Computed values

According to DFT-r2SCAN, BaNiGe(010) surface (space group Pnma) (d$_{slab}$ = 4.2 Å) has an average distance from each atom to its closest neighbor of 2.492 Å, a slab thickness between the outermost nuclei of 3.077 Å and a minimum interatomic distance of 2.227 Å.
According to DFT-HSE06, CsLiTlBi(11-20) surface (space group R3m) (d$_{slab}$ = 4.9 Å) has an average distance from each atom to its closest neighbor of 3.101 Å, a slab thickness between the outermost nuclei of 3.283 Å and a minimum interatomic distance of 2.679 Å.
According to DFT-r2SCAN, Ni$_{4}$Cu$_{4}$Zn(001) surface (space group I4/mmm) (d$_{slab}$ = 5.3 Å) has an average distance from each atom to its closest neighbor of 2.444 Å, a slab thickness between the outermost nuclei of 3.857 Å and a minimum interatomic distance of 2.411 Å.
According to DFT-r2SCAN, MgInBi(110) surface (space group F-43m) (d$_{slab}$ = 7.4 Å) has an average distance from each atom to its closest neighbor of 2.992 Å, a slab thickness between the outermost nuclei of 5.269 Å and a minimum interatomic distance of 2.893 Å.
At the HSE06+D3 level, a free-standing 2D crystal of B$_{7}$N$_{4}$P$_{3}$ (space group Cm) (2 layers thick) shows an average distance from each atom to its closest neighbor of 1.544 Å, an out-of-plane distance between the outermost atoms of 3.917 Å and an average spacing between adjacent layers of 3.633 Å.
At the DFT-r2SCAN level, V$_{3}$W$_{5}$(110) surface (space group P4/mmm) (d$_{slab}$ = 4.4 Å) shows an average distance from each atom to its closest neighbor of 2.534 Å, a slab thickness between the outermost nuclei of 2.069 Å and a minimum interatomic distance of 2.512 Å.
At the DFT-HSE06 level, the (100) surface of BaSr2O3 (space group Immm) (3.7 Å film) shows an average distance from each atom to its closest neighbor of 2.303 Å, a slab thickness between the outermost nuclei of 2.072 Å and a minimum interatomic distance of 2.278 Å.
According to DFT-HSE06, lanthanum yttrium sulfide(110) surface (space group P2$_{1}$/m) (d$_{slab}$ = 10.6 Å) has an average distance from each atom to its closest neighbor of 2.666 Å, a slab thickness between the outermost nuclei of 9.871 Å and a minimum interatomic distance of 2.559 Å.
According to DFT-r2SCAN, OsRuP$_{4}$(110) surface (space group P2/m) (d$_{slab}$ = 7.5 Å) has an average distance from each atom to its closest neighbor of 2.252 Å, a slab thickness between the outermost nuclei of 5.703 Å and a minimum interatomic distance of 2.229 Å.
According to DFT-HSE06, the (100) surface of Sr2Cu2ZnO2Se2 (space group I4/mmm) (4.0 Å film) has an average distance from each atom to its closest neighbor of 2.276 Å, a slab thickness between the outermost nuclei of 2.384 Å and a minimum interatomic distance of 2.031 Å.
At the DFT-r2SCAN level, BaCo$_{2}$Ga$_{5}$(100) surface (space group Immm) (d$_{slab}$ = 10.1 Å) shows an average distance from each atom to its closest neighbor of 2.460 Å, a slab thickness between the outermost nuclei of 8.963 Å and a minimum interatomic distance of 2.248 Å.
According to DFT-HSE06, magnesium monoxide(10-10) surface (space group P6$_{3}$mc) (d$_{slab}$ = 11.3 Å) has an average distance from each atom to its closest neighbor of 1.917 Å, a slab thickness between the outermost nuclei of 10.18 Å and a minimum interatomic distance of 1.830 Å.